DFT results

1. WGaF6 (No. 216): PET-MAD-S 1.6 (machine-learned potential) (remark: without LO-TO splitting) highest optical phonon frequency at Γ 663 cm-1
2. CoNi3Se4 (No. 215), under biaxial strain of -1.5% in the (110) plane, other dimensions fixed: PBEsol (remark: doubtful: differences from other cells or methods may come from unequal k-meshes, smearings or other settings) magnetocrystalline anisotropy energy (positive for an easy axis) 0.001 meV/atom, E_MCA/V (easy axis positive) 0.005 MJ/m³
3. H6NiO3F3 (No. 160): HSE03 largest local spin magnetic moment μ_spin 1.120 μB
4. In2PbZrO6 (No. 146), same cell size and shape as Sc2PbZrO6: r²SCAN0 calculated E_gap 4.9 eV